atomic O adsorbed on TiN(111), with a full layer of O in the places of the next N, and H on one O in three, 1.08 adsorbates per nm² by rev-vdW-DF2 (remark: an idealized termination; a bond of the surface opens) -> d$_{min}$(O_ads-Ti_surf) 1.82 Å
loss of one F atom from adsorbed SiF$_3$N(CH$_3$)$_2$ to the surface, forming SiF$_2$N(CH$_3$)$_2$* and F*, on Si-terminated NbSi$_2$(10$\bar{1}$2) by harmonic transition-state theory on RPBE//rev-vdW-DF2 (remark: the saddle has no imaginary mode on a rigid slab; the surface itself rearranges; DFT didn't follow the whole path; the reactant is unbound in this method, so this means little) -> log10 of the rate constant of the forward reaction in s⁻¹ at 200 °C 2.2, log10 of the rate constant of the forward reaction in s⁻¹ at 300 °C 3.8, log10 of the rate constant of the forward reaction in s⁻¹ at 400 °C 4.9